When the neutral V(Se) defect (site 1 of 5) in a sheet of Se10SnZr4 (30-atom cell) is calculated with DFT (PBEsol) (remark: doubtful), the work function is 5.08 eV. We ran PBEsol+DMFT on a neutral Fe-on-Al antisite (site 1 of 2) in FeCo4Al3 (P4/mmm) (32-atom cell) and found that its largest long-lived d-shell local moment in the paramagnetic state is 2.529 μB and its largest unscreened (instantaneous) d-shell local moment is 2.753 μB.